DFT results

We ran r²SCAN+rVV10 on the reaction [CH3O]* + Hf(NMe2)4 → NMe2* + [CH3O]Hf(NMe2)3 (Hf(NMe2)4 = tetrakis(dimethylamido)hafnium) at a full inhibitor layer of trimethoxy(propyl)silane (bound by Si(nPr)(OMe)3 → SiC5H13O2* + CH3O*; 1.7 per nm²), less one molecule per cell, on clean TiN(100) surface (1.78 nm² surface unit cell) (remark: not checked against measurements) and found that its reaction energy to the fully separated products, referenced to the separated reactants is -0.02 eV.
We ran RPBE//rev-vdW-DF2 on the reaction Rh(hfac)(CO)2(g) + 7/2 N2O(g) → Rh(s) + 5/2 CF2O(g) + 1/2 CO2(g) + 4 CO(g) + 7/2 N2(g) + HF(g) (hfac: hexafluoroacetylacetonate) (remark: this method missed its lab check, putting depositions too far uphill) and found that its electronic contribution to the reaction energy is -5.82 eV, its ΔG_rxn (200 °C, each gas at 1 bar) is -11.62 eV, its ΔG_rxn (300 °C, each gas at 1 bar) is -12.71 eV and its ΔG_rxn (400 °C, each gas at 1 bar) is -13.81 eV.